First-principles data

rSCAN predicts that a nanosheet of Pt1 S1 Se1 (lattice fixed to that of SnSSe) (remark: doubtful) has an ionization potential of 6.63 eV.

DFT-LDA predicts that Al1 Ga2 N3 (No. 146) has a hole mass (harmonic mean over directions) of 0.518 m_e.